Simulation summary

Formula & Space group & Case & Theory & Substitution energy [eV] \\
\hline
Rb4KNaSb2 & P-6m2 & As substituting for Sb (next to 3 K and 8 Rb), 1 in 8 & PBEsol & 0.33 \\